{"compound": "rhombohedral InGaAl2O6", "space_group": "R3", "system": "neutral O vacancy (V_{O}) (4-fold site), simulation box of 40 atoms", "method": "DFT-PBE", "calculated width of the largest electronic gap close to EF [eV]": 2.075, "calculated E_gap (HOMO-LUMO) [eV]": 2.075}